| Crystal | Theory | Electron barrier from the first layer into the second [eV] | Hole barrier from the first layer into the second [eV] | Calculated first layer's gap [eV] | Calculated second layer's gap [eV] | lab value |
|---|---|---|---|---|---|---|
| In₀.₈₇₅Ga₀.₁₂₅As/In₀.₆₂₅Al₀.₁₈₇₅Ga₀.₁₈₇₅As₀.₈₇₅P₀.₁₂₅ heterojunction, strained to GaSb (001) | HSE06 with spin–orbit coupling | 0.305 | 0.0268 | 0.218 | 0.550 | - |
| Si/Si₀.₇₅Ge₀.₂₅ heterojunction, strained to Ge (110) | HSE06 with spin–orbit coupling | 0.139 | -0.142 | 0.845 | 0.843 | the interface of Si with Si0.75Ge0.25: conduction band offset = 0 eV (in size, film, strained, on unstrained Si (y = 0), error 60 meV, in situ x-ray photoemission), valence band offset = 0.18 eV (Si0.75Ge0.25's edge is the higher, film, strained, on unstrained Si (y = 0), error 60 meV, in situ x-ray photoemission) |
| GaAs/In₀.₃₇₅Al₀.₀₆₂₅Ga₀.₅₆₂₅As₀.₆₂₅P₀.₃₇₅ heterojunction, strained to GaAs (001) | HSE06 with spin–orbit coupling | -0.0355 | 0.0979 | 1.30 | 1.37 | - |
| AlAs₀.₈₁₂₅P₀.₁₈₇₅/Al₀.₇₅Ga₀.₂₅As heterojunction, strained to GaAs (001) | HSE06 with spin–orbit coupling | 0.224 | -0.222 | 1.96 | 1.96 | - |